Sn2SeS3 in R-3m | MACE-MPA-0 (machine-learned potential) | V/N 24.8 A^3/atom
tetragonal Al₂RhTi in P4/mmm | OFR2 | V/N 14.6 A^3/atom
rhombohedral W₂TaB₆ in R-3m, -0.5% uniaxial strain along [11-20] | DFT-r2SCAN | V/N 8.9 A^3/atom
tetragonal In₂ZnTi in P4/mmm | WC | V/N 18.3 A^3/atom